DFT results

crystal & space group & theory & remark & mixing energy relative to ZrPtGa and ZrPtZn in the P-62m structure [meV per atom] \\
\hline
GaZn2Pt3Zr3 & Amm2, No. 38 & PBEsol & doubtful: the cell and its end members may not have kept one structure & -1.124 \\